Simulation summary

Compound & Symmetry & Case & Theory & Remark & Mean electron effective mass [m_e] & measured \\
\hline
IAtCl2 & P-1 & - & rVV10 & doubtful: the gap is so narrow that the bands may be inverted & 0.74 & - \\
Hf2S5SeSn & P3m1, #156 & +3% isotropic strain within the (0001) plane & TASK & - & 0.63 & - \\
corundum-type In2O3 & - & ε_[1-100] = -4.5%, uniaxial & DFT (PBEsol) & - & 0.16 & unstrained In2O3 (cubic, Ia-3): electron mass = 0.3 m_e \\
ordered SnTe0.25S1.75 & P3m1, #156 & - & DFT (LDA) & - & 0.40 & - \\
Sr2BO3Br & P321 & - & DFT (PBEsol) & - & 0.50 & - \\
C2H6O6 & P21/c, #14 & P = 1.5 GPa & rVV10 & doubtful & 3.98 & - \\
Cd5MgS5Se & P3m1, #156 & - & rSCAN & - & 0.16 & - \\
Cs2ScTe4Y & P-3m1, #164 & - & DFT (r2SCAN) & - & 0.66 & - \\
beta-O7V2Zn2 & - & under biaxial strain of -4.5% in the (001) plane, other dimensions fixed & DFT (PBEsol) & doubtful: it relaxed to a cell whose proportions differ from the given one's by over 8% & 1.30 & - \\
ordered Sc0.25Al0.5Ga0.25N & Cmmm, #65 & - & hybrid DFT (HSE06) & - & 0.51 & - \\
Br4SW & P-1, #2 & lattice parameters set to WSCl4 values & rev-vdW-DF2 & doubtful & 1.76 & - \\
ordered Na0.8Li0.2I & R-3m, #166 & - & DFT (r2SCAN) & - & 0.29 & - \\
In3O14Si2TaZn3 & P321, #150 & - & DFT (r2SCAN) & - & 0.35 & - \\
SSe5Sn2Ti & P3m1, #156 & lattice parameters set to HfSn2SSe5 values & DFT (LDA) & doubtful: the gap is so narrow that the bands may be inverted & 0.30 & - \\
K3Na2AuO2Te & P-4m2 & +2% biaxial strain in the (001) plane & DFT (r2SCAN) & - & 1.02 & - \\
AsCs3S4 & I-43m, #217 & - & DFT (LDA) & - & 0.52 & - \\
Be2Mg3Se2Te3 & R3m, #160 & - & SCAN & - & 0.25 & - \\
AlCl2Ge8H19N2 & P21, #4 & - & rVV10 & - & 1.70 & - \\
CF3I3Sn & C2/m, #12 & - & rVV10 & - & 0.98 & - \\
AgK5O2Se & P4/mmm, #123 & lattice parameters set to K5AgO2Po values & AM05 & - & 0.49 & - \\
Sn2Cd3Se3Te2 & R3m & - & DFT (r2SCAN) & - & 0.65 & - \\
Mg2ZrPbO6 & R3 & - & SCAN & - & 0.59 & - \\
GeSc2Se4 & Fd-3m, #227 & - & mBJ & - & 0.72 & - \\
CsN2Sb & Fd-3m, #227 & - & mBJ & - & 0.16 & - \\